Simulation summary

[r2SCAN+D3(BJ)] TiRuO4 (titanium ruthenium oxide) (space group Cmmm, orthorhombic), (100) facet, thickness t = 6.5 Å: electron affinity χ = 5.7 eV
[HSEsol] ScCuS2 (scandium copper sulfide) (space group P3m1, trigonal), (11-20) facet, thickness t = 5.6 Å: electron affinity χ = 3.7 eV
[HSE06@PBE] lithium aluminum disulfide (LiAlS2) (space group P3m1, trigonal), (11-20) facet, thickness t = 11.3 Å: electron affinity χ = 3.3 eV
[LAK] ordered Sn0.25Si0.75(11-20) surface (space group P3m1, trigonal), H-terminated 6.0 Å slab: electron affinity χ = 2.8 eV
[PBE+D3] MgCd4SSe4 (space group Imm2), (100) surface, 4.3 Å film: electron affinity χ = 3.4 eV
[HSE06@PBE] alpha-gallium(III) oxide(0001) surface, thickness t = 6.7 Å: electron affinity χ = 3.6 eV [observed: Ga2O3 (β): electron affinity = 4 eV (bulk)]
[DFT (LDA)] ordered KCl0.5Br0.5(11-20) surface (space group R-3m, rhombohedral), thickness t = 8.8 Å: electron affinity χ = 1.8 eV
[HSE06@PBE] 2H-SiC (space group P63mc), (10-10) surface, 10.6 Å film, hydrogen-capped: electron affinity χ = 1.9 eV